First-principles data

With LAK on r2SCAN geometries, we obtain for an In atom (with a share of the trapped electrons; neighbours O at 2.16, 2.21, 2.25 and 2.43 Å; nearest metal Ga at 2.73 Å; 2.66 Å from the defect) at interstitial H (charge -1; as a hydroxyl; nearest metals Ga at 2.6 Å, In at 2.7 Å, In at 2.7 Å, Zn at 2.8 Å and Zn at 2.8 Å) in amorphous In-Ga-Zn oxide (In:Ga:Zn = 3:1:2) (remark: such values missed their lab check, which had only other elements; a learned potential made the glass; metals trap two of the electrons, and in HSE06 such forms are almost never as stable as charge +1; includes a lasting rearrangement of the glass) a ¹¹⁵In quadrupole coupling C_Q (eQV_zz/h) of -232 MHz and an asymmetry η_Q of the quadrupole coupling tensor of 0.55.
With HSE06 on r2SCAN geometries, we obtain for an In atom (bonded to 5 O at 2.04 to 2.19 Å) in amorphous In2O3 (defect-free, quenched sample 7) (remark: such values missed their lab check, which had only other elements; a learned potential made the glass) a ¹¹⁵In quadrupole coupling C_Q (eQV_zz/h) of 187 MHz.
Calculations on an In atom (bonded to 7 O at 2.15 to 2.50 Å) in amorphous indium zinc oxide with an atomic In:Zn ratio of 2:1 (defect-free, quenched sample 4) with r²SCAN (remark: such values missed their lab check, which had only other elements; a learned potential made the glass) yield a ¹¹⁵In quadrupole coupling C_Q (eQV_zz/h) of 134 MHz and an asymmetry η_Q of the quadrupole coupling tensor of 0.54.
Calculations on an In atom (bonded to 4 O and 1 H; to 5 O without the defect; 1.90 Å from the defect) at interstitial H (charge -1; as H on metal; nearest metals Ga at 1.6 Å, In at 1.9 Å, Ga at 2.9 Å, In at 3.3 Å and Ga at 3.4 Å) in amorphous In-Ga-Zn oxide (In:Ga:Zn = 2:3:1) with r²SCAN (remark: such values missed their lab check, which had only other elements; a learned potential made the glass; usually not the lowest form at this charge; includes a lasting rearrangement of the glass) yield a ¹¹⁵In quadrupole coupling C_Q (eQV_zz/h) of 328 MHz and an asymmetry η_Q of the quadrupole coupling tensor of 0.12.
Calculations on an In atom (bonded to 6 O at 2.11 to 2.23 Å) in amorphous phase of In-Ga-Zn-O with 3:2:1 cation stoichiometry (defect-free, quenched sample 5) with r²SCAN (remark: such values missed their lab check, which had only other elements; a learned potential made the glass; the sign means little, as η is near 1) yield a ¹¹⁵In quadrupole coupling C_Q (eQV_zz/h) of -56 MHz and an asymmetry η_Q of the quadrupole coupling tensor of 0.99.
Calculations on an In atom (bonded to 6 O; 3.41 Å from the defect) at an O vacancy holding two H (charge 0; as two H on metals; the missing O was bonded to 3 In and 1 Zn; nearest metals In at 2.1 Å, In at 2.1 Å, Zn at 2.3 Å, In at 2.5 Å and Zn at 2.9 Å) in amorphous phase of In-Ga-Zn-O with 3:1:1 cation stoichiometry with r²SCAN (remark: such values missed their lab check, which had only other elements; a learned potential made the glass) yield a ¹¹⁵In quadrupole coupling C_Q (eQV_zz/h) of -133 MHz and an asymmetry η_Q of the quadrupole coupling tensor of 0.81.
With LAK on r2SCAN geometries, we obtain for an In atom (bonded to 7 O; to 6 O without the defect; 2.63 Å from the defect) at interstitial H (charge -1; as a hydroxyl; nearest metals In at 2.6 Å, In at 2.6 Å, Ga at 2.8 Å, Ga at 2.9 Å and In at 2.9 Å) in amorphous indium gallium oxide with an atomic In:Ga ratio of 2:1 (remark: such values missed their lab check, which had only other elements; a learned potential made the glass; it may ionize in a larger cell; metals trap two of the electrons, and in HSE06 such forms are almost never as stable as charge +1; includes a lasting rearrangement of the glass; the sign means little, as η is near 1) a ¹¹⁵In quadrupole coupling C_Q (eQV_zz/h) of 151 MHz.
Calculations on an In atom (neighbours O at 2.05, 2.05, 2.06 and 2.18 Å; nearest metal In at 3.16 Å; 2.43 Å from the defect) at an O vacancy (charge +2; the missing O was bonded to 4 In; nearest metals In at 2.4 Å, In at 2.4 Å, In at 2.5 Å, In at 2.6 Å and Zn at 3.7 Å) in amorphous In-Zn oxide (In:Zn = 5:1) with LAK on r2SCAN geometries (remark: such values missed their lab check, which had only other elements; a learned potential made the glass) yield a ¹¹⁵In quadrupole coupling C_Q (eQV_zz/h) of 298 MHz and an asymmetry η_Q of the quadrupole coupling tensor of 0.16.
With HSE06 on r2SCAN geometries, we obtain for an In atom (bonded to 6 O; 3.46 Å from the defect) at interstitial H (charge -1; as H on metal; nearest metals In at 1.9 Å, Zn at 2.0 Å, In at 2.2 Å, In at 3.0 Å and In at 3.4 Å) in amorphous indium zinc oxide with an atomic In:Zn ratio of 1:1 (remark: such values missed their lab check, which had only other elements; a learned potential made the glass; usually not the lowest form at this charge; includes a lasting rearrangement of the glass) a ¹¹⁵In quadrupole coupling C_Q (eQV_zz/h) of -112 MHz.
Calculations on an In atom (neighbours O at 2.09, 2.12, 2.22 and 2.31 Å; H at 1.75 Å; nearest metal In at 3.13 Å; 1.75 Å from the defect) at an O vacancy holding two H (charge +2; as one H on metal and a hydroxyl; the missing O was bonded to 3 In and 1 Zn; nearest metals Zn at 1.7 Å, In at 2.0 Å, In at 2.6 Å, In at 3.0 Å and In at 3.6 Å) in amorphous In-Zn oxide (In:Zn = 1:3) with HSE06 on r2SCAN geometries (remark: such values missed their lab check, which had only other elements; a learned potential made the glass) yield a ¹¹⁵In quadrupole coupling C_Q (eQV_zz/h) of -270 MHz and an asymmetry η_Q of the quadrupole coupling tensor of 0.79.
Calculations on an In atom (with a share of the trapped electrons; neighbours O at 2.15, 2.17, 2.21 and 2.27 Å; nearest metal In at 3.02 Å; 1.74 Å from the defect) at an O vacancy holding one H (charge -1; as H on metal; the missing O was bonded to 4 In; nearest metals In at 1.7 Å, In at 2.3 Å, In at 2.4 Å, In at 2.7 Å and In at 3.2 Å) in amorphous indium gallium oxide with an atomic In:Ga ratio of 3:1 with LAK on r2SCAN geometries (remark: such values missed their lab check, which had only other elements; a learned potential made the glass; it may ionize in a larger cell; metals trap two of the electrons, and in HSE06 such forms are almost never as stable as charge +1) yield a ¹¹⁵In quadrupole coupling C_Q (eQV_zz/h) of -228 MHz and an asymmetry η_Q of the quadrupole coupling tensor of 0.68.
Calculations on an In atom (bonded to 6 O; 3.03 Å from the defect) at an O vacancy with one H 3.7 Å away (charge -1; as H on metal; the missing O was bonded to 2 In and 2 Zn; the metals nearest to the vacant site are Zn at 1.8 Å, In at 2.0 Å, Zn at 2.3 Å, In at 2.7 Å and In at 3.4 Å) in amorphous phase of In-Ga-Zn-O with 5:1:6 cation stoichiometry with HSE06 on r2SCAN geometries (remark: such values missed their lab check, which had only other elements; a learned potential made the glass; it may ionize in a larger cell; metals trap two of the electrons, and in HSE06 such forms are almost never as stable as charge +1) yield a ¹¹⁵In quadrupole coupling C_Q (eQV_zz/h) of 183 MHz.
Calculations on an In atom (bonded to 5 O; to 6 O without the defect; 3.14 Å from the defect) at an O vacancy holding two H (charge 0; as two H on metals; the missing O was bonded to 3 Ga; nearest metals Ga at 1.9 Å, Ga at 1.9 Å, Ga at 2.1 Å, Ga at 3.1 Å and Ga at 3.6 Å) in amorphous indium gallium oxide with an atomic In:Ga ratio of 1:5 with HSE06 on r2SCAN geometries (remark: such values missed their lab check, which had only other elements; a learned potential made the glass) yield a ¹¹⁵In quadrupole coupling C_Q (eQV_zz/h) of -292 MHz.
With r²SCAN, we obtain for an In atom (bonded to 5 O at 2.12 to 2.16 Å) in amorphous indium gallium oxide with an atomic In:Ga ratio of 1:1 (defect-free, quenched sample 8) (remark: such values missed their lab check, which had only other elements; a learned potential made the glass) a ¹¹⁵In quadrupole coupling C_Q (eQV_zz/h) of 281 MHz and an asymmetry η_Q of the quadrupole coupling tensor of 0.34.
With r²SCAN, we obtain for an In atom (bonded to 5 O; to 4 O without the defect; 3.35 Å from the defect) at an O vacancy with one H 3.1 Å away (charge -1; as H on metal; the missing O was bonded to 3 Ga; the metals nearest to the vacant site are Ga at 1.6 Å, Ga at 2.3 Å, Ga at 2.6 Å, Ga at 3.0 Å and Zn at 3.2 Å) in amorphous phase of In-Ga-Zn-O with 1:4:1 cation stoichiometry (remark: such values missed their lab check, which had only other elements; a learned potential made the glass; it may ionize in a larger cell; metals trap two of the electrons, and in HSE06 such forms are almost never as stable as charge +1; includes a lasting rearrangement of the glass) a ¹¹⁵In quadrupole coupling C_Q (eQV_zz/h) of -134 MHz and an asymmetry η_Q of the quadrupole coupling tensor of 0.68.
With r²SCAN, we obtain for an In atom (bonded to 6 O; to 5 O without the defect; 2.73 Å from the defect) at interstitial H (charge +1; as a hydroxyl; nearest metals Ga at 2.6 Å, In at 2.7 Å, In at 2.7 Å, Ga at 3.0 Å and Zn at 3.4 Å) in amorphous InGaZnO4 (remark: such values missed their lab check, which had only other elements; a learned potential made the glass; includes a lasting rearrangement of the glass) a ¹¹⁵In quadrupole coupling C_Q (eQV_zz/h) of -281 MHz and an asymmetry η_Q of the quadrupole coupling tensor of 0.81.
With LAK on r2SCAN geometries, we obtain for an In atom (bonded to 5 O; to 6 O without the defect; 2.73 Å from the defect) at an O vacancy (charge +2; the missing O was bonded to 2 In, 1 Ga and 1 Zn; nearest metals Ga at 1.6 Å, Zn at 1.9 Å, In at 2.5 Å, In at 2.7 Å and In at 3.3 Å) in amorphous phase of In-Ga-Zn-O with 2:1:2 cation stoichiometry (remark: such values missed their lab check, which had only other elements; a learned potential made the glass; includes a lasting rearrangement of the glass) a ¹¹⁵In quadrupole coupling C_Q (eQV_zz/h) of -177 MHz.
Calculations on an In atom (bonded to 5 O at 2.07 to 2.25 Å) in amorphous phase of In-Ga-Zn-O with 2:1:3 cation stoichiometry (defect-free, quenched sample 5) with r²SCAN (remark: such values missed their lab check, which had only other elements; a learned potential made the glass) yield a ¹¹⁵In quadrupole coupling C_Q (eQV_zz/h) of 230 MHz and an asymmetry η_Q of the quadrupole coupling tensor of 0.71.
With HSE06 on r2SCAN geometries, we obtain for an In atom (bonded to 6 O; 3.67 Å from the defect) at an O vacancy (charge +2; the missing O was bonded to 4 In; nearest metals In at 2.0 Å, In at 2.2 Å, In at 2.3 Å, In at 2.3 Å and Ga at 3.4 Å) in amorphous phase of In-Ga-Zn-O with 10:1:1 cation stoichiometry (remark: such values missed their lab check, which had only other elements; a learned potential made the glass) a ¹¹⁵In quadrupole coupling C_Q (eQV_zz/h) of 158 MHz.
With r²SCAN, we obtain for an In atom (neighbours O at 2.13, 2.16, 2.20, 2.25 and 2.28 Å; H at 1.78 Å; nearest metal In at 3.21 Å; 1.78 Å from the defect) at an O vacancy holding two H (charge 0; as two H on metals; the missing O was bonded to 3 In; nearest metals In at 2.1 Å, In at 2.2 Å, In at 2.2 Å, In at 3.0 Å and In at 3.4 Å) in amorphous phase of In-Ga-Zn-O with 4:1:1 cation stoichiometry (remark: such values missed their lab check, which had only other elements; a learned potential made the glass) a ¹¹⁵In quadrupole coupling C_Q (eQV_zz/h) of -282 MHz and an asymmetry η_Q of the quadrupole coupling tensor of 0.47.
With r²SCAN, we obtain for an In atom (bonded to 5 O; 2.85 Å from the defect) at interstitial H (charge +1; as a hydroxyl; nearest metals Ga at 2.3 Å, In at 2.6 Å, In at 2.8 Å, Ga at 3.1 Å and In at 3.2 Å) in amorphous phase of In-Ga-Zn-O with 2:1:1 cation stoichiometry (remark: such values missed their lab check, which had only other elements; a learned potential made the glass; includes a lasting rearrangement of the glass) a ¹¹⁵In quadrupole coupling C_Q (eQV_zz/h) of 291 MHz and an asymmetry η_Q of the quadrupole coupling tensor of 0.85.
With r²SCAN, we obtain for an In atom (bonded to 5 O; 2.84 Å from the defect) at an O vacancy holding one H (charge +1; as H on metal; the missing O was bonded to 2 In and 2 Zn; nearest metals Zn at 2.0 Å, In at 2.2 Å, Zn at 2.3 Å, In at 2.4 Å and In at 2.8 Å) in amorphous indium zinc oxide with an atomic In:Zn ratio of 1:5 (remark: such values missed their lab check, which had only other elements; a learned potential made the glass) a ¹¹⁵In quadrupole coupling C_Q (eQV_zz/h) of 300 MHz and an asymmetry η_Q of the quadrupole coupling tensor of 0.75.
Calculations on an In atom (with a share of the trapped electrons; neighbours O at 2.11, 2.16 and 2.39 Å; nearest metal In at 3.10 Å; 3.88 Å from the defect) at an O vacancy holding one H (charge -1; as H on metal; the missing O was bonded to 2 In and 2 Zn; nearest metals Zn at 1.9 Å, In at 2.1 Å, Zn at 2.4 Å, In at 2.5 Å and Zn at 2.9 Å) in amorphous indium zinc oxide with an atomic In:Zn ratio of 1:2 with HSE06 on r2SCAN geometries (remark: such values missed their lab check, which had only other elements; a learned potential made the glass; it may ionize in a larger cell; metals trap two of the electrons, and in HSE06 such forms are almost never as stable as charge +1; includes a lasting rearrangement of the glass) yield a ¹¹⁵In quadrupole coupling C_Q (eQV_zz/h) of 339 MHz and an asymmetry η_Q of the quadrupole coupling tensor of 0.65.